{"formula": "chalcopyrite ZnSnP2", "sg": "I-42d", "case": "(100) surface", "xc": "r2SCAN meta-GGA", "surface energy [J/m²]": 0.83}
{"formula": "Sr7W4O19(001) surface", "sg": "C2/m", "xc": "r2SCAN+rVV10", "surface energy [J/m²]": 0.95}